According to HISS, interstitial O2 in low-density a-InGaZnO4 (5.24 g/cm³) (site bordering a void, geometry at charge 0: spin-triplet O2, one O without metal bonds, the other with d(O–Zn) = 2.40 Å) (remark: a learned potential made the glass; not checked against measurements, and a related check on crystals missed; one site in one model) has an E_c − ε(0/2-) of 0.72 eV, an E_c − ε(0/-) of 1.03 eV and an E_c − ε(-/2-) of 0.41 eV.